DFT (r2SCAN) run on Ba3CaF8 (space group I4/mmm) finished: field gradient Vzz (Ca) = 0.026 ×10²¹ V/m², field gradient's asymmetry (Ca) = 0.00, quadrupole coupling size (Ca) = 0.026 MHz, highest NQR line (Ca) = 0.006 MHz, field gradient Vzz (F) = 1.36 ×10²¹ V/m², field gradient's asymmetry (F) = 0.24
r2SCAN with spin–orbit coupling run on LiHC2O2 (space group P-1) finished: valence spin splitting = 0.00 meV, valence spin splitting coefficient α = 0.00 eV Å, conduction spin splitting = 0.00 meV, conduction spin splitting coefficient α = 0.00 eV Å
DFT (r2SCAN) run on YZn4 (space group I4/mmm) finished: reflectance (450 nm) = 66 %, reflectance (550 nm) = 64 %, reflectance (633 nm) = 65 %, reflectance (650 nm) = 66 %
DFT (r2SCAN) run on LaCo5P2 (space group Immm) finished: magnetisation = 0.27 T, spin polarisation at Fermi level = -16 %
DFT (r2SCAN) run on GeF3 (space group Fm-3m) finished: field gradient Vzz (F) = 17.0 ×10²¹ V/m², field gradient's asymmetry (F) = 0.00
DFT (r2SCAN) run on Cu7GaAl4 (space group P-1) finished: mean Bader basin volume (Cu) = 14.7 Å³, mean Bader basin volume (Ga) = 14.6 Å³, mean Bader basin volume (Al) = 8.7 Å³
r2SCAN+rVV10 run on CuTiPSe5 (space group P-1) finished: hole mass (along a) = 0.47 m_e, hole mass (at 18° from [011]) = 23 m_e
DFT (r2SCAN) run on YMg3In2 (space group C2/m) finished: formation energy = -0.29 eV per atom
DFT (r2SCAN) run on AcAgPb (space group P63mc) finished: nearest neighbours (Ag–Pb) = 2.91 Å, nearest neighbours (Ac–Ag) = 3.40 Å
DFT (r2SCAN) run on Zr2OsPtSb2 (space group I-42d) finished: volume = 21.4 Å³ per atom
r2SCAN shifted to the HSE06 gap run on Ba3B2N4 (space group P212121) finished: onset of direct absorption at 1 per μm = 3.85 eV, computed onset above band gap = 0.28 eV, onset of direct absorption at 10 per μm = 4.09 eV, direct absorption at 589 nm = 0.00 per μm, efficiency of an ideal solar cell 0.5 μm thick by direct absorption = 0.2 %
r2SCAN shifted to the HSE06 gap run on Ag3Al2F9 (space group R-3c) finished: refractive index at long wavelengths = 1.56, electronic permittivity = 2.44, refractive index at 589 nm = 1.57, birefringence at long wavelengths = 0.017, birefringence at 589 nm = 0.018, Abbe number = 70
DFT (r2SCAN) run on Mn4AuGeC2 (space group P-6m2) finished: mean Bader basin volume (Mn) = 9.4 Å³, mean Bader basin volume (Au) = 19.7 Å³, mean Bader basin volume (Ge) = 16.9 Å³, mean Bader basin volume (C) = 9.7 Å³
DFT (r2SCAN) run on Ba5Al9 (space group R-3m) finished: elastic constant (C11) = 82.2 GPa, elastic constant (C12) = 16.8 GPa, elastic constant (C13) = 18.7 GPa, elastic constant (C33) = 78.6 GPa, elastic constant (C44) = 28.7 GPa, elastic constant (C14) = 6.5 GPa
DFT (r2SCAN) run on La3NiIr (space group C2/m) finished: reflectance (450 nm) = 45 %, reflectance (550 nm) = 51 %, reflectance (633 nm) = 50 %, reflectance (650 nm) = 50 %
r2SCAN+rVV10 run on C15H10N2OS (space group P-1) finished: hole mass (at 17° from c) = 1.8 m_e, hole mass (at 22° from a) = 6.1 m_e, hole mass (at 6° from the normal to the ac plane) = 31 m_e